Computed values

Ti2CF2 (R-3m, no. 166) by r2SCAN+rVV10 → E_f -2.32 eV/atom
ZrSiS4 (C2/m, no. 12) by DFT-HSE06 → calculated minimum vertical gap between the valence and conduction bands 1.99 eV